Simulation summary

| formula | case | functional | remark | result |
|---|---|---|---|---|
| P loss from adsorbed MoP(PF3)4 to give Mo(PF3)4* and P* on β-Mo2N(001) with Mo/N termination | - | RPBE//rev-vdW-DF2 | a pose with a barely broken bond is lower; only an estimate, as no saddle converged | activation energy from the adsorbed reactant 0.21 eV |
| nitrided SiO2 film on the polar 4H-SiC surfaces | N atom (bonded to 1 H at 1.03 Å and 3 Si at 1.91 to 1.95 Å; bonded to the added H; 0.8 Å into the 4H-SiC from the interface at the C face (000-1) of 4H-SiC) at interstitial H (charge +1; 0.2 Å into the amorphous SiO2 from the interface at the C face (000-1) of 4H-SiC) in a stack | HSE06 | one small model of the interface | q_N (IAO, ground state) -0.86 e |